Simulation summary

DFT (r2SCAN) predicts that AlLiIrZr in F4̄3m has a lowest optical phonon at the zone centre (negative if imaginary) of 150.6 cm⁻¹.

DFT (r2SCAN) gives NiMgO₂ in Pmmm a net moment of 0.00 μB per atom.

DFT (PBEsol) gives CsScTe2 in C2/c (remark: doubtful) a mean electronic relative permittivity of 5.023 and a long-wavelength refractive index (mean over directions) of 2.241.

DFT (LDA) gives SnAuZrHf₅ in Pmm2 (remark: doubtful: it includes the strain energy of another functional's geometry) an energy of mixing from Zr6AuSn and Hf6AuSn in the Pm-3 structure of 1.705 meV/atom.

hybrid DFT (HSE06) gives RbCsGeBr₄ in I4mm a lattice constant a of 5.519 Å, a lattice constant c of 17.75 Å, a density of 3.750 g/cm³, a mean distance to the nearest neighbour of 2.995 Å and a mean distance from Br to its nearest neighbour of 2.794 Å.

MACE-MPA-0 (machine-learned potential) predicts that Sn₂Fe₃Nb₂ in R3m has an elastic constant C44 of 71.92 GPa, a Poisson's ratio (Hill average) of 0.327, a longitudinal speed of sound in a polycrystal of 5.778 km/s, a transverse speed of sound in a polycrystal of 2.931 km/s and an elastic Debye temperature of 390.9 K.

DFT (PBEsol) gives CdSiAsP in I2₁2₁2₁ an energy of formation of -0.15 eV per atom.

vdW-DF2 predicts that SnPbSSe in R3m (uniaxial strain ε = +1.6% along [11̄00]) has a volume of 30.7 Å³ per atom.